Calculated properties

the reaction HI* → H* + I* on Ru(0001) precovered with 1.9 chd per nm² (1.59 nm² cell, chd: 1,3-cyclohexadiene) was studied in RPBE//rev-vdW-DF2 (remark: the saddle is mainly another motion than the bond's breaking), where its activation barrier for the back reaction starting from separately adsorbed products equals 2.33 eV. scission of surface-bound Mo(C6H6)2 into surface-bound Mo(C6H6) and C6H6 on Mo(110) predosed with O to 11.4 atoms/nm² (A = 1.75 nm²) was studied in rev-vdW-DF2 (remark: this method missed its lab check on clean surfaces' barriers; the layer rearranges into a higher form than its reference, and a lower one may exist; the layer has a lower arrangement that the search missed; the path may rise further; only an estimate, as no saddle converged), where its activation barrier for the back reaction starting from separately adsorbed products equals 1.59 eV.